Within r²SCAN, SrMg2Zn (P4/nmm) is found to have a ⟨q_Bader⟩(Sr) of 1.25 e, a ⟨q_Bader⟩(Mg) of 0.57 e and a ⟨q_Bader⟩(Zn) of -2.39 e.
Within r²SCAN, V2FePd5 (Pbam) is found to have a ⟨q_Bader⟩(V) of 1.17 e, a ⟨q_Bader⟩(Fe) of 0.43 e and a ⟨q_Bader⟩(Pd) of -0.55 e.
Within r²SCAN, SrPtZn2Ga (Imm2) is found to have a ⟨q_Bader⟩(Sr) of 1.41 e, a ⟨q_Bader⟩(Pt) of -1.20 e, a ⟨q_Bader⟩(Zn) of -0.08 e and a ⟨q_Bader⟩(Ga) of -0.07 e.
monoclinic Ca2LaBiO6 (P21/c) was studied in r²SCAN, where its ⟨q_Bader⟩(Ca) equals 1.60 e, its ⟨q_Bader⟩(La) equals 2.13 e, its ⟨q_Bader⟩(Bi) equals 2.58 e and its ⟨q_Bader⟩(O) equals -1.32 e.
Within r²SCAN+rVV10, monoclinic C12H11Br4NO2 (P21) is found to have a ⟨q_Bader⟩(C) of 0.24 e, a ⟨q_Bader⟩(H) of 0.06 e, a ⟨q_Bader⟩(O) of -1.09 e, a ⟨q_Bader⟩(N) of -1.27 e and a ⟨q_Bader⟩(Br) of -0.03 e.
Within r²SCAN, Ba3CaP2N6 (P-3m1) is found to have a ⟨q_Bader⟩(Ba) of 1.50 e, a ⟨q_Bader⟩(Ca) of 1.56 e, a ⟨q_Bader⟩(P) of 3.12 e and a ⟨q_Bader⟩(N) of -2.05 e.
Mn5Sn7 (I4mm) was studied in r²SCAN, where its ⟨q_Bader⟩(Mn) equals 0.29 e and its ⟨q_Bader⟩(Sn) equals -0.21 e.
rhombohedral Pu2Br4F (R-3m) was studied in r²SCAN+U, where its ⟨q_Bader⟩(Pu) equals 1.85 e, its ⟨q_Bader⟩(Br) equals -0.73 e and its ⟨q_Bader⟩(F) equals -0.79 e.
cubic Ru2MnGe (Fm-3m) was studied in r²SCAN, where its ⟨q_Bader⟩(Ru) equals -0.52 e, its ⟨q_Bader⟩(Mn) equals 0.80 e and its ⟨q_Bader⟩(Ge) equals 0.23 e.
monoclinic La6Ge3SeS2 (C2/m) was studied in r²SCAN+rVV10, where its ⟨q_Bader⟩(La) equals 1.61 e, its ⟨q_Bader⟩(Ge) equals -1.80 e, its ⟨q_Bader⟩(Se) equals -1.37 e and its ⟨q_Bader⟩(S) equals -1.43 e.
Within r²SCAN, monoclinic CaLaPdSn2 (C2/m) is found to have a ⟨q_Bader⟩(Ca) of 1.38 e, a ⟨q_Bader⟩(La) of 1.46 e, a ⟨q_Bader⟩(Pd) of -1.07 e and a ⟨q_Bader⟩(Sn) of -0.88 e.
Within r²SCAN, hexagonal LaZnSn (P63/mmc) is found to have a ⟨q_Bader⟩(La) of 1.45 e, a ⟨q_Bader⟩(Zn) of -0.37 e and a ⟨q_Bader⟩(Sn) of -1.08 e.
Cu3Bi (P-3m1) was studied in r²SCAN+rVV10, where its ⟨q_Bader⟩(Cu) equals -0.05 e and its ⟨q_Bader⟩(Bi) equals 0.16 e.
monoclinic Sr2Sn3O8 (C2/m) was studied in r²SCAN, where its ⟨q_Bader⟩(Sr) equals 1.66 e, its ⟨q_Bader⟩(Sn) equals 2.51 e and its ⟨q_Bader⟩(O) equals -1.35 e.
monoclinic Rb2Bi2(SeO3)3F2 (Cm) was studied in r²SCAN, where its ⟨q_Bader⟩(Rb) equals 0.89 e, its ⟨q_Bader⟩(Bi) equals 2.13 e, its ⟨q_Bader⟩(Se) equals 2.02 e, its ⟨q_Bader⟩(O) equals -1.17 e and its ⟨q_Bader⟩(F) equals -0.79 e.
Within r²SCAN, trigonal AgIn(BF4)2 (P-3) is found to have a ⟨q_Bader⟩(Ag) of 0.86 e, a ⟨q_Bader⟩(In) of 0.98 e, a ⟨q_Bader⟩(B) of 2.52 e and a ⟨q_Bader⟩(F) of -0.86 e.